Calculated properties

When wurtzite cadmium selenide in P63mc, no. 186 ((10-10)-plane biaxial strain: -2%) is calculated with GGA-PBEsol, the lowest Γ-point phonon frequency excluding acoustic modes (imaginary reported as negative) is 29.80 1/cm. When tetragonal BiTi2Zr2Sb in I4mm, no. 107 is calculated with HSE12s, the N(E) within ~0.2 eV of EF is 0.503 states/eV per atom. When orthorhombic Al3InP3Sb in Pmm2, no. 25 ((001)-plane biaxial strain: +3%) is calculated with GGA-PBEsol, the strain-induced change in total energy is 12.50 meV per atom and the mean in-plane normal stress in the tension-positive convention is 2.808 GPa. We ran GGA-PBEsol on cubic GaNiTa in F-43m, no. 216 (under biaxial strain of +2% in the (001) plane, other dimensions fixed) and found that its lowest Γ-point phonon frequency excluding acoustic modes (imaginary reported as negative) is 184.6 1/cm. When orthorhombic ZnRhSr in Imma, no. 74 is calculated with optB86b-vdW, the theoretical bandgap energy is 0.00 eV. When orthorhombic In2Al2As3Bi in Amm2, no. 38 is calculated with r2SCAN+D3(BJ), the theoretical bandgap energy is 0.00 eV. When triclinic RbCsHOCl in P1, no. 1 is calculated with HISS, the lowest Γ-point phonon frequency excluding acoustic modes (imaginary reported as negative) is 34.60 1/cm. We ran r2SCAN+D3(BJ) on trigonal Ga6N5As in P31m, no. 157 and found that its theoretical smallest direct gap is 1.498 eV. We ran r²SCAN on rhombohedral TiIn2CaO6 in R3, no. 146 and found that its static dielectric constant is 16.9. When tetragonal VZr2Si2 in P4/mbm, no. 127 is calculated with r²SCAN, the e-ph resistivity at 300 K (I ∥ ab) is 18.74 μΩ cm, the phonon-limited electrical resistivity ρc at 300 K is 31.11 μΩ cm, the electron-phonon mass enhancement parameter λ is 0.180 and the conduction-electron mean free path at 300 K is 9.220 nm. We ran DD-RSH-CAM on tetragonal AuCs2I in P4/mmm, no. 123 and found that its theoretical smallest direct gap is 3.852 eV. We ran r²SCAN on tetragonal AuRhSr2N in P4/mmm, no. 123 and found that its ΔHf is -0.75 eV atom⁻¹. We ran B3LYP on cubic AlNaCs2F6 in Fm-3m, no. 225 and found that its theoretical bandgap energy is 9.08 eV. We ran HSE06+D3(BJ) on C6N6O3 in P63/m and found that its volume per atom is 13.5 Å³ per atom. When Ca2CdI6 in P-31m is calculated with r2SCAN+D3(BJ), the hole effective mass (harmonic mean over directions) is 0.750 m₀. We ran r²SCAN on cubic RuNa2Br6 in Fm-3m, no. 225 and found that its N(E) within ~0.2 eV of EF is 0.555 states/eV per atom, its spin polarisation near the Fermi level is -100 % and its maximum spin magnetic moment on a single atom is 1.435 μB.